Simulation summary

Task: estimate the r2SCAN+D3(BJ) result for As substituting for S in Sn3S2Se4 [P-3m1] (1 in 8).
Answer: a-axis lattice constant 3.796 Å, c 18.15 Å, average distance from the impurity site to the 3 nearest atoms 2.680 Å and ΔV_atom/V_atom -0.455 %

Q: What does r2SCAN give for Zn_In in hexagonal Ti6MnIn2 [P-62m] (1 in 6)?
A: The a-axis lattice constant is 7.630 Å, the c is 3.113 Å, the average distance from the impurity site to the 11 nearest atoms is 2.897 Å and the ΔV_atom/V_atom is -1.604 %.